{"compound": "monoclinic InGaZnO4", "space_group": "#10", "system": "W–O complex (W_In–O_i), with its cations ordered, on the In site with 6 O neighbours at a mean 2.19 Å, net spin 1 μB at charge +2 and 0 μB at charge +1, in a metastable form at charge +2", "method": "HSE06 + one-dimensional multiphonon theory", "remark": "one charge is never the lowest (negative U); other routes probably dominate; such values missed their lab check badly, and real capture can be far faster", "direct multiphonon capture cross-section at 150 K (hole capture at charge +1) [cm²]": 2.5e-24, "direct multiphonon capture cross-section at 450 K (hole capture at charge +1) [cm²]": 1.1e-20, "direct multiphonon capture coefficient at 300 K (hole capture at charge +1) [cm³/s]": 7.5e-15, "activation energy of the capture cross-section near 300 K (hole capture at charge +1) [eV]": 0.18}
{"compound": "HCHO* → CH2* + O* step on the (0001) facet of Ru precovered with 1.3 COD per nm²", "system": "1.59 nm² cell, cod: 1,5-cyclooctadiene", "method": "r2SCAN+rVV10//rev-vdW-DF2", "remark": "not checked against measurements", "reaction energy (each species adsorbed separately) [eV]": -1.17}
{"compound": "alpha-cristobalite SiO2 (101) surface carrying 4.9 × 10¹⁴ single silanols/cm²", "system": "band of the Si-O stretch of O bonded to Mo and Si (mixed with the Mo-O stretch of O bonded to Mo and Si; one mode per cell) at the reacting site after the step O-MoCl4* + H2S → O-MoCl3(SH)* + HCl (earlier: MoCl5 binds at O-H and loses Cl as HCl), 1.6 nm² cell", "method": "rev-vdW-DF2", "remark": "such values missed their lab check in r2SCAN+rVV10; the product may have lower forms", "harmonic wavenumber [cm-1]": 922}
{"compound": "HfO2", "space_group": "Pca21", "system": "Sc on Hf's site next to Si on Hf's site, charge 0, spin 1/2, about C1 symmetry, nucleus: O with 1 Si at 1.77 Å, 1 Sc at 2.57 Å and 1 Hf at 2.65 Å, with the most spin", "method": "r2SCAN on HSE06 geometries", "remark": "a lower, rearranged state exists; the electron may be partly the host's own", "quadrupole coupling eQVzz/h of ¹⁷O [MHz]": -11.0, "net spin on the atom (in its Voronoi cell) [electrons]": 0.730}
{"compound": "4-atom antimony nucleus on the clean GaAs(110) surface", "system": "lowest form found, unreacted with the surface", "method": "rev-vdW-DF2", "remark": "the same calculation in r2SCAN+rVV10 missed its lab check", "binding energy per atom against isolated adatoms (positive if bound) [eV]": 0.82, "energy to detach one atom as an isolated adatom [eV]": 1.73, "binding energy per atom against free atoms (positive if bound) [eV]": 2.92, "energy to split into adsorbed clusters of 2 and 2 atoms [eV]": 1.71}
{"compound": "Ge–Ge bond scission in the Ge model cluster GeH2(GeH3)–GeH3 by F⁻(aq)", "system": "1 further explicit water, etchant at 1 mol/L, direct path with no adduct", "method": "ωB97M-V/C-PCM//B3LYP-D4", "remark": "this method missed its lab check; with so few waters the separated reactants lie too high, so the etchant seems too reactive", "Gibbs energy of the reactant complex relative to the separated reactants (25 °C) [kJ/mol]": 31.1, "Gibbs energy of the intermediate relative to the separated reactants (with the bond broken and a new group on the center, 25 °C) [kJ/mol]": 100.6, "Gibbs energy of the second transition state relative to the separated reactants (Ge-O forms and H transfer, 25 °C) [kJ/mol]": 112.3, "Gibbs energy of the product complex relative to the separated reactants (25 °C) [kJ/mol]": 47.7}
{"compound": "the product complex of the gas-phase protolysis RhCp(CO)2 + PH3 → Rh(PH2)(CO)2 + CpH", "system": "singlet", "method": "ωB97X-D3(BJ)", "H-C distance (bond that the reaction forms) [Å]": 1.10, "H-C Mayer bond order (bond that the reaction forms)": 0.95}
{"compound": "hexagonal GaN", "space_group": "#186", "system": "knocked-on gallium atom, wurtzite structure, bonded to 4 N, 192-atom cell at 0 K, kicked along [0.78 0.11 -0.89 -1], 52° from pointing at a bonded neighbour, on a line that passes 1.1 Å from the Ga atom 4.4 Å ahead", "method": "r2SCAN molecular dynamics", "greatest kinetic energy of any other atom (after a recoil of 11.9 eV) [eV]": 1.5, "greatest kinetic energy of any other atom (after a recoil of 14.3 eV) [eV]": 1.7, "greatest kinetic energy of any other atom (after a recoil of 17.2 eV) [eV]": 1.5, "greatest kinetic energy of any other atom (after a recoil of 20.6 eV) [eV]": 1.7, "greatest kinetic energy of any other atom (after a recoil of 24.8 eV) [eV]": 3.4, "greatest kinetic energy of any other atom (after a recoil of 27.1 eV) [eV]": 4.3}
{"compound": "β-Si3N4(0001) with 6.0 NH2 and 6.0 NH per nm²", "system": "band of the bend of NH bonded to Hf and N (mixed with the twist of NH2 bonded to Hf and N; one mode per cell) at the reacting site after the step N-HfCl3* + N2H4 → N-HfCl2(NHNH2)* + HCl (earlier: HfCl4 binds at N-H and loses Cl as HCl), 1.5 nm² cell", "method": "rev-vdW-DF2", "remark": "not checked against measurements; the product may have lower forms", "infrared intensity (per cell, field normal to the surface) [km/mol]": 1.8}
{"compound": "hydroxylated α-Al2O3(0001) with a bridging OH density of 15.3 nm⁻²", "system": "band of the O-H stretch of OH bonded to two Al (the lower in wavenumber of 2 such; 3 modes per cell) at the reacting site before the step Ru(dmbd)(CO)3 → Ru(dmbd)(CO)2* + CO (dmbd = 2,3-dimethylbutadiene), 1.4 nm² cell", "method": "PBEsol", "mean length of the stretching bonds [Å]": 0.973}
{"compound": "monoclinic ZrO2", "system": "Si–vacancy complex (Si_Zr–V_O), charge +1, spin 1/2, on the O site with 3 Zr at a mean 2.09 Å, about C1 symmetry, nucleus: O with 1 Si at 1.70 Å and 3 Zr at 2.22 to 2.64 Å, 3.85 Å from the atom with the most spin", "method": "HSE06", "remark": "this charge is never the stable one", "isotropic ¹⁷O hyperfine coupling a [MHz]": -10.3, "axial ¹⁷O hyperfine coupling b (A∥ = a + 2b) [MHz]": -3.49, "quadrupole coupling eQVzz/h of ¹⁷O [MHz]": -3.78, "field-gradient asymmetry η": 0.48, "net spin on the atom (in its Voronoi cell) [electrons]": 0.062, "net s spin on the atom (in its PAW sphere) [electrons]": 0.001}
{"compound": "diamond cubic Si", "space_group": "Fd-3m", "system": "S on Si's site next to S on Si's site, charge +1, spin 1/2, about D3d symmetry, nucleus: Si with 4 Si at 2.35 to 2.36 Å, 4.47 Å from the atom with the most spin, mean of 6 alike", "method": "HSE06", "remark": "probably depends on the cell's size; sensitive to the k-mesh; rough, as it's sensitive to the k-mesh; the isotropic part lacks core polarization", "isotropic ²⁹Si hyperfine coupling a [MHz]": -9.20, "axial ²⁹Si hyperfine coupling b (A∥ = a + 2b) [MHz]": 0.05}
{"compound": "wurtzite AlN", "space_group": "P63mc", "system": "Ge on Al's site next to Li on Al's site, charge 0, spin 1/2, about Cs symmetry, nucleus: N with 4 Al at 1.89 to 1.91 Å, 2.88 Å from the atom with the most spin, mean of 2 alike", "method": "DD-PBE0 on HSE06 geometries", "isotropic ¹⁴N hyperfine coupling a [MHz]": 3.48, "axial ¹⁴N hyperfine coupling b (A∥ = a + 2b) [MHz]": 2.52, "quadrupole coupling eQVzz/h of ¹⁴N [MHz]": 0.20, "net spin on the atom (in its Voronoi cell) [electrons]": 0.043}
{"compound": "bare wurtzite ZnO(10-10)", "system": "ordered monolayer of the amine C4H11N (R-NH2 → RNH2*, R = butyl)", "method": "rev-vdW-DF2", "remark": "this kind of calculation missed its lab check", "packing density with the lowest energy per molecule (out of 2.98, 3.98 and 4.47) [molecules/nm²]": 2.98}
{"compound": "tetragonal ordered Ga0.5Al0.5Sb", "space_group": "#115", "system": "substitutional Pd on the Ga site (Pd_Ga), an ordered alloy, in the growth that favours it most, with chemical potentials relative to the elements of -1.36 eV for Pd and -0.41 eV for Ga", "method": "r2SCAN+rVV10 with HSE06 band edges", "remark": "not checked against measurements", "formation energy with Fermi level at valence band top (charge -2) [eV]": 3.95, "formation energy with Fermi level at valence band top (charge -3) [eV]": 5.44}
{"compound": "cubic HfC", "space_group": "#225", "system": "vacancy-mediated Ir diffusion, on C's site, paired with a vacancy of C", "method": "r2SCAN", "remark": "not checked against measurements; activation energies built on it missed their lab check", "migration barrier (in all three dimensions) [eV]": 3.52, "top of the highest hop in which the guest moves (above the lowest guest-vacancy pair) [eV]": 1.38}